First-principles data

r²SCAN predicts that an extra Ca atom in amorphous silicon oxycarbide with 9% C and no H (charge +2, mean over cells) (remark: the glass is a bond-switching model) has a Ca Bader charge, initial configuration of migration of 1.72 e, a N↑ − N↓ in the initial state of migration of 0 μB, a nearest-neighbor distance of Ca in the initial state of migration of 2.36 angstrom and a network deformation energy of the glass in the initial configuration of the diffusion hop of 1.21 eV.
r²SCAN gives substitutional Ca on the Zn site at the (111) intrinsic stacking fault in zinc(II) selenide (#216) (net charge 0 e) a Bader charge of Ca at the site nearest the fault plane of 1.48 e, a nearest-neighbour distance of Ca at the site closest to the fault plane of 2.744 angstrom, a calcium Bader net charge away from the fault (bulk-like site) of 1.48 e, a shortest interatomic distance to Ca at a site far from the fault of 2.742 angstrom and a relaxation volume Ω_rel in the bulk-like region distant from the fault of 20.9 Å^3.
r²SCAN gives Ca substituting for Mo at the (112) coherent twin boundary in molybdenum (#229) a Bader charge of Ca at the site nearest the fault plane of 1.08 e, a nearest-neighbour distance of Ca at the site closest to the fault plane of 2.834 angstrom, a calcium Bader net charge away from the fault (bulk-like site) of 1.05 e, a shortest interatomic distance to Ca at a site far from the fault of 2.804 angstrom and a relaxation volume Ω_rel in the bulk-like region distant from the fault of 6.1 Å^3.
r²SCAN (VASP) gives substitutional Ca on the In site at the (111) intrinsic stacking fault in indium(III) antimonide (#216) (net charge -1 e) a Bader charge of Ca at the site nearest the fault plane of 1.4 e, a d_min(Ca–Sb) at the site closest to the fault plane of 3.011 angstrom, an off-center displacement of Ca at the site closest to the fault plane of 0.03 angstrom, a calcium Bader net charge away from the fault (bulk-like site) of 1.4 e, a shortest Ca–Sb bond length far from the fault of 3.003 angstrom and an off-center displacement of Ca far from the fault of 0.01 angstrom.
r²SCAN+rVV10 gives single Ca atom on freestanding pristine monolayer MoS2 in the 1H phase (at the site where it adsorbs) a Bader charge on the Ca atom of 1.26 e, a r_min(Ca–S) of 2.71 angstrom and a r_min(Ca–Mo) of 3.48 angstrom.
r²SCAN predicts that Ca_Zn at the (10-10) IDB* inversion domain boundary in zinc(II) oxide (#186) (net charge 0 e) has a Bader charge of Ca at the site nearest the fault plane of 1.54 e, a nearest-neighbour distance of Ca at the site closest to the fault plane of 2.175 angstrom, a calcium Bader net charge away from the fault (bulk-like site) of 1.54 e, a shortest interatomic distance to Ca at a site far from the fault of 2.18 angstrom and a relaxation volume Ω_rel in the bulk-like region distant from the fault of 8.8 Å^3.
r²SCAN+rVV10 predicts that a single Ca atom on free-standing graphene with a three-atom vacancy (at the site where it adsorbs) has a Bader charge on the Ca atom of 1.48 e, a Hirshfeld atomic spin moment, Ca of 0.00 μB, a total magnetic moment of 0 μB and a r_min(Ca–C) of 2.27 angstrom.
r²SCAN (VASP) gives substitutional Ca on the In site at the (111) intrinsic stacking fault in indium(III) arsenide (#216) (net charge -1 e) a Bader charge of Ca at the site nearest the fault plane of 1.4 e, a d_min(Ca–As) at the site closest to the fault plane of 2.802 angstrom, an off-center displacement of Ca at the site closest to the fault plane of 0.04 angstrom, a calcium Bader net charge away from the fault (bulk-like site) of 1.4 e, a shortest Ca–As bond length far from the fault of 2.799 angstrom and an off-center displacement of Ca far from the fault of 0.01 angstrom.